Crystal  Case  Method  Remark  E_b(H) referenced to H interstitial 5.8 Å inside a-InGaZn₄O₇, bound > 0, E_F = E_V of a-InGaZn₄O₇ [eV]  Energy to release H to an interstitial site 5.8 Å into amorphous InGaZn₄O₇, Fermi level at mid-gap of amorphous InGaZn₄O₇ [eV]  E_b(H) referenced to H interstitial 5.8 Å inside a-InGaZn₄O₇, bound > 0, E_F = E_C of a-InGaZn₄O₇ [eV]
W_Zn with added H near the a-HfO₂/a-InGaZn₄O₇ interface  0.3 Å from interface 1 on the amorphous HfO₂ side  r²SCAN  one site in one model; includes a wider rearrangement of the stack; the passivant doesn't stay bonded at the defect; not checked against measurements  0.04  0.04  0.04